Computed values

[mBEEF] Hf2SbAsBi2 (P4mm, #99): mixing energy relative to HfAsBi and HfSbBi in the P4/nmm structure = 32.55 meV/atom
[r2SCAN] Hf4SbAs3Bi4 (I4mm, #107) (remark: doubtful: the cell and its end members may not have kept one structure): mixing energy relative to HfAsBi and HfSbBi in the P4/nmm structure = 22.14 meV/atom